With r2SCAN+rVV10 with HSE06 band edges, we obtain for the titanium(0001)/Sr-terminated strontium stannate (010) interface an n-type SBH of -0.32 eV.
Calculations on Y(0001) on V-ended VB2(0001) (aluminium diboride structure) with r2SCAN+rVV10 (remark: this method failed its lab check) yield a work of separation of 3.35 J/m², a work of adhesion (capped at twice the metal surface energy) of 2.42 J/m² and a contact angle of 0 degrees.
With r2SCAN+rVV10 with HSE06 band edges, we obtain for I-42m Ag2ZnSnS4(001) on F-43m SiGe(110) a valence band lineup (film measured from the substrate) of -0.29 eV and a conduction band lineup (film measured from the substrate) of 0.03 eV.
With r2SCAN+rVV10, we obtain for Im-3m Mo(100) on Pmc21 AlInN2(010) [wurtzite (10-10)] a smallest cross-interface atomic separation of 2.03 Å and an interface dipole potential step ΔV of -0.23 eV.
With r2SCAN meta-GGA, we obtain for RhBi in contact with 4H-SiC(0001) a specific interface energy γ_i of 0.97 J/m².
Calculations on the cubic lanthanum tristannide (100)/rock-salt gadolinium antimonide (100) interface with r2SCAN+rVV10 yield a work of separation of 1.06 J/m², a smallest cross-interface atomic separation of 3.12 Å and a work function difference (film minus the substrate) of -0.83 eV.
Calculations on cubic strontium titanate (110) on a cubic gallium phosphide (110) substrate with r2SCAN+rVV10 with HSE06 band edges yield a valence band lineup (film measured from the substrate) of -3.07 eV and a conduction band lineup (film measured from the substrate) of -1.94 eV.
With r2SCAN+rVV10 with HSE06 band edges, we obtain for tetragonal barium molybdate (101) on a ferroelectric orthorhombic zirconia(100) substrate a valence band lineup (film measured from the substrate) of -0.19 eV and a conduction band lineup (film measured from the substrate) of -0.16 eV.
With r2SCAN meta-GGA, we obtain for NbB2 on InP(110) a specific interface energy γ_i of 1.18 J/m².
With HSE06 + SOC, we obtain for the MgS0.5Se0.5–Zn0.9375Mg0.0625Se heterointerface on Zn0.8125Cd0.1875Se(001) a conduction band lineup (second layer measured from the first layer) of -0.497 eV, a valence band lineup (first layer measured from the second layer) of -1.068 eV, a computed band gap of the first layer of 3.855 eV and a computed band gap of the second layer of 2.290 eV.
With r2SCAN+rVV10, we obtain for Pnma LaLuO3(100) on Im-3m Fe(110) (remark: this method missed its lab check) an out-of-plane optical permittivity ε_∞,⊥ of the film of 4.44.
With r2SCAN with HSE06 band edges, we obtain for Ni3Ge in contact with Ga2AsSb(001) (remark: this method failed its lab check) an n-type SBH of 0.19 eV and a p-type SBH of 0.22 eV.
Calculations on R-3m PdCoO2(01-15) on R-3m MgCN2(11-20) with r2SCAN+rVV10 (remark: this method failed a lab check: work of separation) yield a work of separation of 1.04 J/m².
With r2SCAN+rVV10, we obtain for single-layer antimonene in contact with bismuth(0001) an unrelaxed interfacial cleavage energy of 0.326 J/m², an interlayer spacing at the contact of 3.089 Å, a WF of the contact of 4.057 eV and a change in vacuum level upon adsorption of the 2D material of -0.072 eV.
Calculations on zinc-blende beryllium telluride (110) on a cubic indium phosphide (110) substrate with r2SCAN+rVV10 yield a valence band lineup (film measured from the substrate) of 0.12 eV.
With r2SCAN with hybrid band edges, we obtain for the a-Ge0.9Ta0.1O2.05/4H-SiC heterojunction (remark: a learned potential made the glass) a valence band lineup (semiconductor measured from the insulator) of 3.223 eV.
With r2SCAN+rVV10, we obtain for the L21 Co2MnAl(100)/tetragonal bismuth oxychloride (001) interface (remark: this method failed a lab check: work of separation) a work of separation of 0.71 J/m².
Calculations on the a-Hf0.7Si0.3O2/gallium nitride heterojunction with r2SCAN with hybrid band edges (remark: a learned potential made the glass; this method failed a lab check: barrier for electrons) yield a conduction band lineup (insulator measured from the semiconductor) of 2.586 eV.
Calculations on the cadmium telluride–Hg0.4375Cd0.3125Mg0.25Se0.125Te0.875 heterointerface on CdTe(110) with HSE06 + SOC yield a conduction band lineup (second layer measured from the first layer) of -0.472 eV, a valence band lineup (first layer measured from the second layer) of -0.031 eV, a computed band gap of the first layer of 1.266 eV and a computed band gap of the second layer of 0.764 eV.
Calculations on KNbO3/Sr0.5Pb0.5HfO3 on Sr0.5Pb0.5HfO3(001) with a dielectric-dependent hybrid + SOC yield a valence band lineup (first layer measured from the second layer) of -0.467 eV, a computed band gap of the first layer of 2.697 eV and a computed band gap of the second layer of 4.271 eV.
With r2SCAN with HSE06 band edges, we obtain for trimolybdenum silicide in contact with zinc sulfide (110) (remark: this method failed a lab check: a barrier's change between two contacts on one III–V crystal; this method failed a lab check: a barrier's change between two nitrides or other such compounds on Si or Ge) an n-type SBH of 1.21 eV and a p-type SBH of 2.15 eV.
Calculations on Fm-3m Yb(100) on P21/m HfS3(001) with r2SCAN+rVV10 yield a smallest cross-interface atomic separation of 2.67 Å and an interface dipole potential step ΔV of -1.97 eV.
With r2SCAN+rVV10, we obtain for the hexagonal tungsten mononitride (10-10)/loellingite iron diarsenide (101) interface a smallest cross-interface atomic separation of 1.92 Å and an interface dipole potential step ΔV of 0.65 eV.
With a dielectric-dependent hybrid + SOC, we obtain for the LaSc0.25In0.75O3–BaSn0.5Ge0.5O3 heterointerface on LaSc0.25In0.75O3(001) a valence band lineup (first layer measured from the second layer) of 0.198 eV, a computed band gap of the first layer of 5.433 eV and a computed band gap of the second layer of 1.608 eV.